First-principles data

Compound	System	Method	Remark	Molecular adsorption energy (negative if bound) [eV]
a-HfO2 with an OH site density of 6.7 sites/nm²	tetrakis(dimethylamido)hafnium adsorbed on a full inhibitor layer of CF3C2H4SH (bound by CF3C2H4SH + OH* → C3H4SF3* + H2O; 3.3 per nm²), less one molecule per cell,, in-plane cell area 1.19 nm²	HSE06-D3(BJ)//r²SCAN+rVV10	not checked against measurements; one patch of a glass that a learned potential made	-0.84
TiN(111), with a full layer of O in the places of the next N, and H on one O in three, carrying the product of O-H* + Ru(tmm)(CO)3 → O-Ru(CO)3(tmm·H)*	H2 adsorbed, in-plane cell area 0.93 nm²	RPBE//r²SCAN+rVV10	not checked against measurements; the precursor's own reaction is doubtful; the reference surface relaxed to a lower form	0.03
bare Ru(0001)	TiBr4 adsorbed on a full inhibitor layer of butanethiol (bound by BuSH → C4H9S* + ½ H2; 5.7 per nm²), less one molecule per cell,, 1.57 nm² cell	optB88-vdW//r²SCAN+rVV10	not checked against measurements; it binds more strongly between the inhibitors; the adsorbed precursor is ionized, so this holds only at about one per cell	-1.11
4H-SiC(0001):H (one Si–H bond per topmost Si)	MoCl5 adsorbed, in-plane cell area 0.98 nm²	HSE06-D3(BJ)//r²SCAN+rVV10	not checked against measurements; on the hexagonally stacked one of this polytype's two terraces	-0.56
W(110) (clean surface)	HfCl4 adsorbed on a full inhibitor layer of imidazole (bound by imidazole → C3H3N2* + ½ H2; 6.1 per nm²), less one molecule per cell,, in-plane cell area 1.48 nm²	rev-vdW-DF2//r²SCAN+rVV10	not checked against measurements; the inhibitors move aside, over an unknown barrier	-1.11
a-Si3N4 with an areal density of 4.3 per nm² for NH2 and 4.3 per nm² for NH	tricarbonyl(trimethylenemethane)ruthenium adsorbed on a full inhibitor layer of pivalic acid (bound by tBuCOOH + NH2* → C5H9O2* + NH3; 3.4 per nm²), in-plane cell area 1.16 nm²	r²SCAN+rVV10	not checked against measurements; one patch of a glass that a learned potential made; the slab has a lower form	-0.43
hydroxylated monoclinic ZrO2(-111) with 4.5 bridging OH nm⁻²	(2,4-dimethylpentadienyl)(ethylcyclopentadienyl)ruthenium adsorbed, in-plane cell area 1.33 nm²	optB88-vdW//r²SCAN+rVV10	not checked against measurements	-1.12
hydroxylated w-ZnO(0001) with 5.6 bridging OH nm⁻²	HfCl4 adsorbed on a full inhibitor layer of butanethiol (bound by BuSH + OH* → C4H9S* + H2O; 5.5 per nm²), less one molecule per cell,, in-plane cell area 1.44 nm²	optB88-vdW//r²SCAN+rVV10	not checked against measurements; includes a rearrangement of the surface; the polar slab has an unscreened field	-0.64
a-SiO2 with an OH site density of 4.1 sites/nm²	Mo(CO)6 adsorbed on a full inhibitor layer of octylphosphonic acid (bound by OctPO3H2 + OH* → PC8H18O3* + H2O; 4.1 per nm²), less one molecule per cell,, in-plane cell area 1.45 nm²	rev-vdW-DF2//r²SCAN+rVV10	not checked against measurements; one patch of a glass that a learned potential made; the reference layer relaxed to a lower form; the slab has a lower form	-0.43
Cu(111) (clean surface)	(cyclopentadienyl)trimethoxohafnium adsorbed on a full inhibitor layer of acetylacetone (enol) (bound by Hacac → C5H7O2* + ½ H2; 2.7 per nm²), less one molecule per cell,, in-plane cell area 1.48 nm²	optB88-vdW//r²SCAN+rVV10	not checked against measurements; the inhibitors move aside, over an unknown barrier	-0.81
amorphous MoO3 with 4.1 OH per nm² (a model of molybdenum's native oxide), carrying the product of Ru(chd)(CO)3 → Ru(chd)(CO)2* + CO	H2 adsorbed, in-plane cell area 1.46 nm²	r²SCAN+rVV10	not checked against measurements; one patch of a glass that a learned potential made; the precursor's own reaction is doubtful	-0.07
a-Ta2O5 with an OH site density of 4.7 sites/nm²	MoO2Cl2 adsorbed on a full inhibitor layer of acetylacetone (enol) (bound by Hacac + OH* → C5H7O2* + H2O; 3.1 per nm²), less one molecule per cell,, in-plane cell area 1.27 nm²	optB88-vdW//r²SCAN+rVV10	not checked against measurements; one patch of a glass that a learned potential made; the slab has a lower form	-1.56
Mo(110) (clean surface)	H2 adsorbed on a full inhibitor layer of trimethylamine (bound by NMe3 → C3H8N* + ½ H2; 3.3 per nm²), in-plane cell area 1.54 nm²	RPBE//r²SCAN+rVV10	r2SCAN+rVV10 missed its lab check on layers' densities and losses	0.01
rutile SnO2(110) terminated by 4.7 terminal and 4.7 bridging OH groups per nm²	HfCl4 adsorbed, in-plane cell area 1.29 nm²	HSE06-D3(BJ)//r²SCAN+rVV10	not checked against measurements; sensitive to the slab's thickness	-2.13
bare amorphous Al2O3	tetrakis(dimethylamido)hafnium adsorbed on a full inhibitor layer of aniline (bound by aniline → C6H6N* + H*; 2.7 per nm²), less one molecule per cell,, 1.11 nm² cell	HSE06-D3(BJ)//r²SCAN+rVV10	not checked against measurements; one patch of a glass that a learned potential made	-1.48
AlN(0001), with NH2 on three in four of the top Al atoms and NH3 on the rest, carrying the product of N-H* + MoOF4 → N-MoOF3* + HF	H2 adsorbed, 1.00 nm² cell	r²SCAN+rVV10	not checked against measurements; the polar slab has an unscreened field; the precursor's own reaction is doubtful; the reference surface relaxed to a lower form	-0.10
OH-terminated disordered RuO2 layer on Ru(0001) at 3.8 OH/nm², modelling native ruthenium oxide	bis(cyclopentadienyl)ruthenium adsorbed, in-plane cell area 1.57 nm²	rev-vdW-DF2//r²SCAN+rVV10	not checked against measurements; its electronic state is in doubt; one patch of a glass that a learned potential made	-0.90
Si(100)-(2×1):NH2,H (one pair per dimer, NH2 confined to one side of the dimer row)	tetrakis(dimethylamido)hafnium adsorbed on a full inhibitor layer of butanethiol (bound by BuSH + NH2* → C4H9S* + NH3; 3.4 per nm²), in-plane cell area 1.18 nm²	r²SCAN+rVV10	not checked against measurements	-0.66
bare WC(0001), ending in W	Mo(CO)6 adsorbed, 0.88 nm² cell	optB88-vdW//r²SCAN+rVV10	not checked against measurements	-4.43
bare Co(0001)	trimethoxy(propyl)silane adsorbed, 1.47 nm² cell	optB88-vdW//r²SCAN+rVV10	not checked against measurements	-1.34
Ge(100)-(2×1), with one H on each dimer atom	(tert-butyl)phosphine adsorbed, 1.28 nm² cell	optB88-vdW//r²SCAN+rVV10	not checked against measurements	-0.44
a-TiO2 with an OH site density of 4.1 sites/nm²	TiCl4 adsorbed on a full inhibitor layer of acetylacetone (enol) (bound by Hacac + OH* → C5H7O2* + H2O; 2.0 per nm²), less one molecule per cell,, in-plane cell area 1.46 nm²	rev-vdW-DF2//r²SCAN+rVV10	not checked against measurements; a better pose may have been missed; one patch of a glass that a learned potential made	-0.67